Simulation summary

Mg3Hf2TiIr3Al3 [Imm2, orthorhombic], (001) biaxial strain, ε = +0.75% | DFT-LDA | calculated band gap: 1.0 eV
NaIO3 [R3c, rhombohedral] | r2SCAN+D3(BJ) | calculated band gap: 3.1 eV
barium lutetium palladium phosphide (BaLuPd2P2) [P-3m1, trigonal] | DFT (PBEsol) (remark: without LO-TO splitting) | top zone-centre optical mode: 313 cm-1
Mg-Sc-Zn-Ni compound MgScZnNi [F-43m, cubic] | DFT (PBEsol) | density of states within about 0.2 eV of the Fermi energy: 0.637 states/eV per atom | mean Fermi speed: 5.080 10⁵ m/s | G_VRH: 42.76 GPa | VRH-averaged elastic modulus E: 110.8 GPa | stiffness matrix element C11: 123.9 GPa | stiffness matrix element C12: 73.43 GPa
hafnium niobium zinc carbide (HfNbZnC) [P-3m1, trigonal] | DFT (PBEsol) (remark: without LO-TO splitting) | top zone-centre optical mode: 647 cm-1
magnesium calcium oxide (Mg3CaO4) [Pmmm, orthorhombic] | DD-r2SCANH | calculated Eg (direct): 7.332 eV
Ba-Cu-Al compound BaCu2Al3 [P6/mmm, hexagonal] | DFT (PBEsol) | intrinsic resistivity at 300 K: 18 μΩ-cm
Fe-Mn-Co-Al compound Fe2MnCo5Al4 [I4/mmm, tetragonal] | DFT (PBEsol) | total magnetic moment per atom: 0.9 μ_B/atom
ordered Ti2In0.5Al0.5 [P-6m2, hexagonal] | WC | calculated band gap: 0.0 eV
rubidium zinc arsenide (RbZnAs) [P-6m2, hexagonal] | hybrid DFT (HSE06) | calculated Eg (direct): 1.087 eV
Cd3STe2 [Imm2, orthorhombic], (001) biaxial strain, ε = -1% | AM05 | lowest zone-center optical phonon frequency (negative if imaginary): 33.99 cm-1
Zr-Co-Ni compound Zr8CoNi3 [P422, tetragonal] | DFT (r2SCAN) | crystal density: 7.308 g cm⁻³ | average nearest-neighbor distance: 2.700 Å | a: 6.427 Å | c lattice constant: 5.307 Å | average bond length from Co to its 10 closest atoms: 2.709 Å | average bond length from Ni to its 10 closest atoms: 2.728 Å